DFT results

| compound | space group | case | theory | remark | surface energy σ [J/m²] |
|---|---|---|---|---|---|
| MnSi2 | I4/mcm | (101) surface, 3.6 Å film | MACE-MPA-0 (machine-learned potential) | - | 1.17 |
| In2PSb | #156 | (11-20)-oriented surface, 8.7 Å thick film | r2SCAN+rVV10 | doubtful: it includes the strain energy of another functional's geometry | 0.49 |
| W-Cr compound W2Cr5 | #12 | (110)-oriented surface, 8.0 Å thick film | PBEsol | doubtful | 3.70 |
| ZnCd4S2Se3 | #44 | (100)-oriented surface, 6.2 Å thick film | PET-OMAD-S (machine-learned potential) | - | 0.40 |